Simulation summary

SrGa2 (space group P6/mmm) | r2SCAN | net moment: 0.00 μB per atom
CsTl2BrF2 (space group P-3m1) | r2SCAN+rVV10 | energy of formation: -1.88 eV per atom
BaAgBS3 (space group P-6) | HSE06 | calculated band gap: 3.18 eV
Rb2MnVF6 (space group Fm-3m) | r2SCAN+U | net moment: 0.20 μB per atom